Computed values

crystal, symmetry, method, remark, result
Ru3Al2Si3 (ruthenium aluminum silicide), "P-1, #2", HSE06 + spin-orbit coupling, -, intrinsic Seebeck coefficient along the direction of highest electrical conductivity at 300 K 470 uV/K; intrinsic Seebeck coefficient along the direction of highest electrical conductivity at 600 K 396 uV/K; intrinsic Seebeck coefficient along the direction of highest electrical conductivity at 900 K 325 uV/K; Seebeck coefficient S of the undoped material at 300 K along the axis of second-highest conductivity 711 uV/K; Seebeck coefficient S of the undoped material at 600 K along the axis of second-highest conductivity 393 uV/K; Seebeck coefficient S of the undoped material at 900 K along the axis of second-highest conductivity 339 uV/K
Ag2Al2TeSe3, C2, r²SCAN+rVV10 and r²SCAN, signs depend on the cell's orientation, piezoelectric modulus e14 0.03 C/m2; piezoelectric modulus e16 0.16 C/m2; piezoelectric modulus e21 0.29 C/m2; piezoelectric modulus e22 0.04 C/m2; piezoelectric modulus e23 -0.19 C/m2; piezoelectric modulus e25 -0.14 C/m2